Simulation summary

compound & case & method & remark & result \\
\hline
low-density amorphous InGaZnO4 (5.53 g/cm³) & O atom (neighbours Ga at 1.86 Å (which has 4 O), Zn at 1.94 Å (4 O), Zn at 2.06 Å (4 O), Zn at 2.09 Å (5 O); 2.32 Å from the defect) at an O vacancy (charge +2; the missing O was bonded to 1 In and 3 Zn; nearest metals Zn at 2.1 Å, In at 2.2 Å, Zn at 2.7 Å, Zn at 2.8 Å and Ga at 3.3 Å), spectrum broadened by 1 eV, photon energies calibrated using the experimental ZnO peak & r2SCAN with half a core hole & such values missed their lab check; a learned potential made the glass & O K-edge XANES onset energy at σ = 0.25 Mb 532.51 eV; O K-edge XAS intensity-weighted average energy (IWAE, 528–548 eV) 539.21 eV; oxygen K-edge absorption peak energy (1st of 3 peaks) 535.9 eV; O K-edge photoabsorption peak location (no. 2 of 3) 539.0 eV; energy position of peak 3 of 3 in the O K-edge absorption spectrum 542.4 eV \\
amorphous In-Zn-O with In:Zn = 1:1 & O atom (neighbours Zn at 1.95 Å (which has 5 O), Zn at 2.02 Å (4 O), In at 2.16 Å (4 O), In at 2.17 Å (5 O)), quenched sample no. 2, free of defects, convolved with a 1 eV broadening function, energies calibrated on the observed peak of ZnO & r2SCAN with a full core hole & such values missed their lab check; a learned potential made the glass & O K-edge XANES onset energy at σ = 0.25 Mb 531.91 eV; O K-edge XAS intensity-weighted average energy (IWAE, 528–548 eV) 538.39 eV; oxygen K-edge absorption peak energy (1st of 3 peaks) 533.4 eV; O K-edge photoabsorption peak location (no. 2 of 3) 536.4 eV; energy position of peak 3 of 3 in the O K-edge absorption spectrum 545.5 eV \\
amorphous In-Zn-O with In:Zn = 1:3 & O atom (of those within 4 Å) whose 1s level changes most at an O vacancy (charge 0) & r2SCAN with half a core hole & such values missed their lab check; a learned potential made the glass; most sites may ionize in a larger cell; some sites aren't minima in HSE06; some sites include a lasting rearrangement of the glass & site-averaged O K-edge XANES onset energy (3 sites with 4 Zn nearest neighbors, 0.25 Mb cross-section criterion, 1 eV broadening, energy scale aligned with the measured ZnO peak) 531.82 eV; centre of gravity of the oxygen K-edge absorption spectrum over 528–548 eV, with 1 eV broadening and calibration to the measured peak of ZnO, averaged across 16 sites 538.53 eV; min E_centroid across 16 sites for O K-edge XAS (528–548 eV, 1 eV broadening, calibrated on the measured ZnO peak) 537.94 eV; center of gravity of the O K-edge absorption spectrum between 528 and 548 eV (broadened by 1 eV, calibrated against the measured peak of ZnO, highest of 16 sites) 539.10 eV; 1σ scatter in the centre of gravity of the oxygen K-edge absorption among 16 sites 0.35 eV; mean O K-edge absorption centroid energy of the 3 O atoms bonded to 3 In and 1 Zn (window 528–548 eV, broadening 1 eV, energy scale calibrated to the measured peak of ZnO) 538.21 eV \\
amorphous oxide with a metal composition of In:Ga:Zn = 1:1:4 & O atom (neighbours Ga at 1.83 Å (which has 4 O), Zn at 1.93 Å (4 O), In at 2.22 Å (6 O)), quenched sample no. 4, free of defects, convolved with a 1 eV broadening function, energies calibrated on the observed peak of ZnO & LAK with a full core hole on r2SCAN geometries & such values missed their lab check; a learned potential made the glass & O K-edge XANES onset energy at σ = 0.25 Mb 531.64 eV; O K-edge XAS intensity-weighted average energy (IWAE, 528–548 eV) 538.36 eV; oxygen K-edge absorption peak energy (1st of 4 peaks) 533.7 eV; O K-edge photoabsorption peak location (no. 2 of 4) 536.6 eV; energy position of peak 3 of 4 in the O K-edge absorption spectrum 538.8 eV; location of the 4th of 4 maxima in the O K-edge absorption cross-section 544.4 eV \\
amorphous In-Ga oxide (In:Ga = 1:1) & mean spectrum of 8 random O atoms, defect-free, quenched sample 4, 1 eV broadening, energy scale calibrated to ZnO's measured peak & r2SCAN with half a core hole & such values missed their lab check; a learned potential made the glass & O K-edge XANES onset energy at σ = 0.25 Mb 531.94 eV; O K-edge XAS intensity-weighted average energy (IWAE, 528–548 eV) 538.81 eV; oxygen K-edge absorption peak energy (1st of 2 peaks) 533.8 eV; O K-edge photoabsorption peak location (no. 2 of 2) 538.2 eV \\
amorphous In-Ga-O with In:Ga = 3:1 & O atom (neighbours Ga at 1.84 Å (which has 4 O), In at 2.11 Å (5 O), In at 2.21 Å (6 O); 2.57 Å from the defect) at an O vacancy (charge 0; the missing O was bonded to 2 In and 2 Ga; nearest metals Ga at 1.8 Å, In at 1.9 Å, Ga at 2.2 Å, In at 2.7 Å and Ga at 3.3 Å), spectrum broadened by 1 eV, photon energies calibrated using the experimental ZnO peak & r2SCAN with a full core hole & such values missed their lab check; a learned potential made the glass; it may ionize in a larger cell & O K-edge XANES onset energy at σ = 0.25 Mb 531.69 eV; O K-edge XAS intensity-weighted average energy (IWAE, 528–548 eV) 538.50 eV; oxygen K-edge absorption peak energy (1st of 3 peaks) 533.2 eV; O K-edge photoabsorption peak location (no. 2 of 3) 537.8 eV; energy position of peak 3 of 3 in the O K-edge absorption spectrum 542.3 eV \\
non-crystalline In2O3 & O atom (neighbours In at 2.15 Å (which has 6 O), In at 2.15 Å (5 O), In at 2.22 Å (6 O), In at 2.60 Å (5 O)), quenched sample no. 1, free of defects, convolved with a 1 eV broadening function, energies calibrated on the observed peak of ZnO & r2SCAN with a full core hole & such values missed their lab check; a learned potential made the glass & O K-edge XANES onset energy at σ = 0.25 Mb 531.23 eV; O K-edge XAS intensity-weighted average energy (IWAE, 528–548 eV) 537.79 eV; oxygen K-edge absorption peak energy (1st of 3 peaks) 532.8 eV; O K-edge photoabsorption peak location (no. 2 of 3) 537.1 eV; energy position of peak 3 of 3 in the O K-edge absorption spectrum 539.5 eV \\